When the reaction Hf(C2H5)2* + F* + Zn(C2H5)2(g) → Hf(C2H5)3* + ZnF(C2H5)(g) at a top Hf atom (originally bonded to 6 F) on amorphous HfF4 (1.39 nm² cell) is calculated with r²SCAN+rVV10 (remark: not checked against measurements; one site of one small amorphous model), the reaction energy of the ligand's uptake is 1.63 eV. When the reaction Al* + F* + Zn(C2H5)2(g) → Al(C2H5)* + ZnF(C2H5)(g) at a top Al atom (originally bonded to 5 F) on glassy AlF3 (in-plane supercell area: 1.39 nm2) is calculated with rev-vdW-DF2//r²SCAN+rVV10 (remark: not checked against measurements; one site of one small amorphous model), the reaction energy of the ligand's uptake is 0.60 eV. When the reaction Co(NH3)* + NH3(g) → Co(NH3)2* at a top Co atom (originally bonded to 5 Cl) on CoCl2(10-14) (in-plane supercell area: 1.49 nm2) is calculated with r²SCAN+rVV10 (remark: not checked against measurements), the reaction energy of the ligand's uptake is -0.79 eV. When the reaction HfI2* + F* + SiI4(g) → HfI3* + SiFI3(g) at a top Hf atom (originally bonded to 5 F and 1 O) on F-covered amorphous HfO2 (6.7 F atoms/nm²) (in-plane supercell area: 1.19 nm2) is calculated with ωB97M-V//r²SCAN+rVV10 (remark: not checked against measurements; a state may be metastable; one patch of a glass that a learned potential made; the surface is metastable, as it has a lower form), the reaction energy of the ligand's uptake is -0.07 eV. We ran r²SCAN+rVV10 on the reaction Al* + CH3COOH(g) → Al(CH3COO)* + H* (on O) at a top Al atom (originally bonded to 3 O) on clean α-Al2O3(0001) (in-plane supercell area: 1.37 nm2) (remark: not checked against measurements) and found that its reaction energy of the ligand's uptake is -2.41 eV. We ran RPBE//r²SCAN+rVV10 on the reaction In* + F* + HI(g) → InI* + HF(g) at a top In atom (originally bonded to 3 O and 3 F) on fluorinated bixbyite In2O3(111), F areal density 3.4 × 10¹⁴ cm⁻² (in-plane supercell area: 1.78 nm2) (remark: not checked against measurements) and found that its reaction energy of the ligand's uptake is -0.32 eV. We ran RPBE//r²SCAN+rVV10 on the reaction Hf(C2H5)* + F* + C2H6(g) → Hf(C2H5)2* + HF(g) at a top Hf atom (originally bonded to already come out onto the surface, 6.3 Å from its site, and has 6 F) on fluorinated (-111)-oriented slab of monoclinic HfO2 with 18.3 × 10¹⁴ fluorine atoms per cm² (rebuilt surface, 1.31 nm² simulation cell) (remark: not checked against measurements; the surface has many rebuilt forms, and lower ones may exist; the surface is metastable, as it has a lower form) and found that its reaction energy of the ligand's uptake is 2.73 eV. We ran ωB97M-V//r²SCAN+rVV10 on the reaction Ti* + H(Me2amd)(g) → Ti(Me2amd)* + H* (on O) (Me2amd = N,N'-dimethylacetamidinate) at a top Ti atom (originally bonded to 5 O) on unmodified anatase TiO2(101) (in-plane supercell area: 1.55 nm2) (remark: not checked against measurements; a state may be metastable) and found that its reaction energy of the ligand's uptake is -1.10 eV. We ran r²SCAN+rVV10 on the reaction YCl2* + F* + SiCl4(g) → YCl3* + SiFCl3(g) at a top Y atom (originally bonded to 3 O and 3 F) on fluorinated bixbyite Y2O3(111), F areal density 3.1 × 10¹⁴ cm⁻² (in-plane supercell area: 1.94 nm2) (remark: not checked against measurements; a state may be metastable) and found that its reaction energy of the ligand's uptake is -0.43 eV. We ran r²SCAN+rVV10 on the reaction ZrBr* + F* + SiBr4(g) → ZrBr2* + SiFBr3(g) at a top Zr atom (originally bonded to 6 F) on (100) face of β-ZrF4 (in-plane supercell area: 1.54 nm2) (remark: not checked against measurements; a state may be metastable) and found that its reaction energy of the ligand's uptake is -0.20 eV. When the reaction Zr* + F* + SiCl4(g) → ZrCl* + SiFCl3(g) at a top Zr atom (originally bonded to 6 F) on amorphous ZrF4 (1.39 nm² cell) is calculated with r²SCAN+rVV10 (remark: not checked against measurements; one site of one small amorphous model), the reaction energy of the ligand's uptake is -0.29 eV. We ran HSE06-D3(BJ)//r²SCAN+rVV10 on the reaction Sc* + F* + Hacac(g) → Sc(acac)* + HF(g) at a top Sc atom (originally bonded to 6 F) on ScF3(100) at its sixfold site (1.62 nm² cell) (remark: not checked against measurements) and found that its reaction energy of the ligand's uptake is -0.93 eV.